Simulation summary

Q: What does r²SCAN give for Au1 In2 Sr8 (space group C2/m)?
A: The zz component of the In electric-field-gradient tensor in its principal axis system is -8.65 ×10²¹ V/m², the electric field gradient asymmetry η at the indium nucleus is 0.65, the magnitude of the In quadrupole coupling constant is 162 MHz and the highest ν_NQR(In) is 26.0 MHz.

Task: estimate the r²SCAN result for Nb1 Ni6 W1 (space group Pmm2).
Answer: zz component of the Nb electric-field-gradient tensor in its principal axis system 3.93 ×10²¹ V/m², electric field gradient asymmetry η at the niobium nucleus 0.31, magnitude of the Nb quadrupole coupling constant 30.4 MHz, highest ν_NQR(Nb) 5.02 MHz, zz component of the W electric-field-gradient tensor in its principal axis system 7.90 ×10²¹ V/m² and electric field gradient asymmetry η at the tungsten nucleus 0.76

Q: What does r²SCAN give for As1 Sc8 Si3 Te4 (space group R-3m)?
A: The zz component of the Si electric-field-gradient tensor in its principal axis system is -0.23 ×10²¹ V/m², the electric field gradient asymmetry η at the silicon nucleus is 0.94, the zz component of the As electric-field-gradient tensor in its principal axis system is -0.05 ×10²¹ V/m², the electric field gradient asymmetry η at the arsenic nucleus is 0.00, the magnitude of the As quadrupole coupling constant is 0.407 MHz and the highest ν_NQR(As) is 0.203 MHz.

Task: estimate the r²SCAN result for Pd7GaTe2 (space group I4/mmm).
Answer: zz component of the Ga electric-field-gradient tensor in its principal axis system -1.67 ×10²¹ V/m², electric field gradient asymmetry η at the gallium nucleus 0.00, magnitude of the Ga quadrupole coupling constant 6.91 MHz and highest ν_NQR(Ga) 3.45 MHz